First-principles data

r2SCAN meta-GGA run on amorphous In-Ga mixed oxide with a molar In-to-Ga ratio of 3:1, O atom (bonded to 3 In and 1 Ga; 2.98 Å from the defect) at an O vacancy (charge 0; the missing O was bonded to 3 In; nearest metals In at 1.8 Å, In at 2.2 Å, In at 2.3 Å, In at 2.8 Å and Ga at 3.8 Å) (remark: such values missed their lab check; a learned potential made the glass) finished: NQCC C_Q for ¹⁷O = 2.53 MHz, EFG asymmetry parameter η = 0.63
LAK on r2SCAN geometries run on amorphous InGaZnO4 (cooled at 270 K/ps), O atom (bonded to 1 In, 1 Ga and 1 Zn; 2.52 Å from the defect) at interstitial H (charge -1; as H on metal; nearest metals In at 1.8 Å, Zn at 2.0 Å, Zn at 2.5 Å, Ga at 3.2 Å and Zn at 3.2 Å) (remark: such values missed their lab check; a learned potential made the glass; usually not the lowest form at this charge; includes a lasting rearrangement of the glass) finished: NQCC C_Q for ¹⁷O = 5.80 MHz
r2SCAN meta-GGA run on amorphous indium gallium zinc oxide with an atomic ratio of In:Ga:Zn = 1:1:2, O atom (bonded to 4 Zn at 1.93 to 2.10 Å), defect-free, quenched sample 5 (remark: such values missed their lab check; a learned potential made the glass) finished: NQCC C_Q for ¹⁷O = 2.72 MHz, EFG asymmetry parameter η = 0.65
LAK on r2SCAN geometries run on amorphous indium gallium zinc oxide with an atomic ratio of In:Ga:Zn = 4:2:3, O atom (bonded to 2 In and 1 Ga; 2.73 Å from the defect) at interstitial H (charge -1; as H on metal; nearest metals In at 1.8 Å, In at 2.0 Å, Ga at 2.8 Å, Zn at 3.3 Å and Zn at 3.4 Å) (remark: such values missed their lab check; a learned potential made the glass; usually not the lowest form at this charge; includes a lasting rearrangement of the glass) finished: NQCC C_Q for ¹⁷O = 4.71 MHz
HSE06 on r2SCAN geometries run on amorphous indium gallium zinc oxide with an atomic ratio of In:Ga:Zn = 2:2:1, O atom (bonded to 3 In and 1 Ga; 2.42 Å from the defect) at interstitial H (charge -1; as H on metal; nearest metals Ga at 1.6 Å, In at 1.9 Å, Ga at 2.7 Å, Zn at 3.1 Å and Ga at 3.2 Å) (remark: such values missed their lab check; a learned potential made the glass; usually not the lowest form at this charge) finished: NQCC C_Q for ¹⁷O = 2.23 MHz
r2SCAN meta-GGA run on amorphous indium gallium zinc oxide with an atomic ratio of In:Ga:Zn = 3:1:2, O atom (bonded to 4 In; to 4 In and 1 Zn without the defect; 3.76 Å from the defect) at an O vacancy (charge +2; the missing O was bonded to 3 In and 1 Ga; nearest metals Ga at 2.2 Å, In at 2.3 Å, In at 2.4 Å, In at 2.5 Å and Zn at 3.2 Å) (remark: such values missed their lab check; a learned potential made the glass) finished: NQCC C_Q for ¹⁷O = 1.58 MHz, EFG asymmetry parameter η = 0.84
LAK on r2SCAN geometries run on amorphous indium gallium zinc oxide with an atomic ratio of In:Ga:Zn = 3:1:1, O atom (bonded to 2 In and 1 Zn; 2.76 Å from the defect) at an O vacancy (charge 0; the missing O was bonded to 2 In and 2 Zn; nearest metals In at 1.8 Å, Zn at 2.0 Å, Zn at 2.1 Å, In at 2.4 Å and Zn at 3.2 Å) (remark: such values missed their lab check; a learned potential made the glass) finished: NQCC C_Q for ¹⁷O = -3.03 MHz
HSE06 on r2SCAN geometries run on amorphous indium gallium zinc oxide with an atomic ratio of In:Ga:Zn = 1:2:1, O atom (bonded to 1 In and 2 Ga at 1.87 to 2.09 Å), defect-free, quenched sample 3 (remark: such values missed their lab check; a learned potential made the glass) finished: NQCC C_Q for ¹⁷O = 5.19 MHz
HSE06 on r2SCAN geometries run on amorphous Ga2O3, O atom (bonded to 3 Ga at 1.84 to 1.99 Å), defect-free, quenched sample 1 (remark: such values missed their lab check; a learned potential made the glass; the sign means little, as η is near 1) finished: NQCC C_Q for ¹⁷O = -2.94 MHz
HSE06 on r2SCAN geometries run on amorphous indium gallium zinc oxide with an atomic ratio of In:Ga:Zn = 3:2:1, O atom (bonded to 2 In and 1 Ga at 1.88 to 2.24 Å), defect-free, quenched sample 1 (remark: such values missed their lab check; a learned potential made the glass) finished: NQCC C_Q for ¹⁷O = 5.57 MHz
LAK on r2SCAN geometries run on amorphous indium gallium zinc oxide with an atomic ratio of In:Ga:Zn = 2:1:1, O atom (bonded to 2 In and 1 Ga; 2.98 Å from the defect) at an O vacancy holding one H (charge +1; as H on metal; the missing O was bonded to 2 In and 2 Zn; nearest metals Zn at 1.8 Å, Zn at 2.0 Å, In at 2.3 Å, In at 2.6 Å and Ga at 3.4 Å) (remark: such values missed their lab check; a learned potential made the glass) finished: NQCC C_Q for ¹⁷O = 4.39 MHz
HSE06 on r2SCAN geometries run on amorphous In-Zn mixed oxide with a molar In-to-Zn ratio of 1:1, O atom (bonded to 2 In and 1 Zn; 2.74 Å from the defect) at interstitial H (charge +1; as a hydroxyl; nearest metals Zn at 2.5 Å, Zn at 2.6 Å, Zn at 2.6 Å, Zn at 2.7 Å and Zn at 2.7 Å) (remark: such values missed their lab check; a learned potential made the glass; the structure isn't a minimum in HSE06; includes a lasting rearrangement of the glass) finished: NQCC C_Q for ¹⁷O = 5.04 MHz
r2SCAN with semicore states run on amorphous In-Ga-Zn oxide (In:Ga:Zn = 2:3:1), O atom (bonded to 2 In and 1 Ga at 1.87 to 2.09 Å), defect-free, quenched sample 1 (remark: such values missed their lab check; a learned potential made the glass) finished: NQCC C_Q for ¹⁷O = 5.67 MHz
r2SCAN meta-GGA run on amorphous indium gallium zinc oxide with an atomic ratio of In:Ga:Zn = 1:1:4, O atom (bonded to 1 In and 3 Zn; 3.97 Å from the defect) at an O vacancy holding one H (charge -1; as H on metal; the missing O was bonded to 1 In and 3 Zn; nearest metals Zn at 1.6 Å, Zn at 1.8 Å, In at 2.0 Å, Zn at 2.1 Å and Zn at 3.5 Å) (remark: such values missed their lab check; a learned potential made the glass; it may ionize in a larger cell; metals trap two of the electrons, and in HSE06 such forms are almost never as stable as charge +1) finished: NQCC C_Q for ¹⁷O = -3.74 MHz, EFG asymmetry parameter η = 0.49
r2SCAN meta-GGA run on amorphous indium gallium zinc oxide with an atomic ratio of In:Ga:Zn = 1:3:6, O atom (bonded to 1 In, 1 Ga and 2 Zn at 1.90 to 2.19 Å), defect-free, quenched sample 1 (remark: such values missed their lab check; a learned potential made the glass) finished: NQCC C_Q for ¹⁷O = 1.59 MHz, EFG asymmetry parameter η = 0.83
HSE06 on r2SCAN geometries run on amorphous In-Zn mixed oxide with a molar In-to-Zn ratio of 1:3, O atom (bonded to 1 In and 3 Zn at 1.96 to 2.12 Å), defect-free, quenched sample 1 (remark: such values missed their lab check; a learned potential made the glass) finished: NQCC C_Q for ¹⁷O = 1.33 MHz
HSE06 on r2SCAN geometries run on amorphous Ga-Zn mixed oxide with a molar Ga-to-Zn ratio of 5:1, O atom (bonded to 3 Ga; 2.66 Å from the defect) at an O vacancy holding one H (charge -1; as H on metal; the missing O was bonded to 3 Ga; nearest metals Ga at 1.3 Å, Ga at 2.0 Å, Ga at 2.4 Å, Ga at 3.0 Å and Ga at 3.5 Å) (remark: such values missed their lab check; a learned potential made the glass; metals trap two of the electrons, and in HSE06 such forms are almost never as stable as charge +1) finished: NQCC C_Q for ¹⁷O = 5.92 MHz
HSE06 on r2SCAN geometries run on amorphous In-Zn mixed oxide with a molar In-to-Zn ratio of 2:1, O atom (bonded to 3 In at 2.06 to 2.12 Å), defect-free, quenched sample 2 (remark: such values missed their lab check; a learned potential made the glass) finished: NQCC C_Q for ¹⁷O = 4.14 MHz
HSE06 on r2SCAN geometries run on amorphous Ga-Zn oxide (Ga:Zn = 2:1), O atom (bonded to 2 Ga and 1 Zn at 1.79 to 2.05 Å), defect-free, quenched sample 2 (remark: such values missed their lab check; a learned potential made the glass) finished: NQCC C_Q for ¹⁷O = 5.17 MHz
r2SCAN meta-GGA run on amorphous In-Ga mixed oxide with a molar In-to-Ga ratio of 1:5, O atom (bonded to 1 In and 3 Ga; 3.99 Å from the defect) at an O vacancy holding one H (charge +1; as H on metal; the missing O was bonded to 3 Ga; nearest metals Ga at 1.8 Å, Ga at 1.8 Å, Ga at 2.2 Å, Ga at 3.5 Å and Ga at 3.9 Å) (remark: such values missed their lab check; a learned potential made the glass) finished: NQCC C_Q for ¹⁷O = -4.07 MHz, EFG asymmetry parameter η = 0.47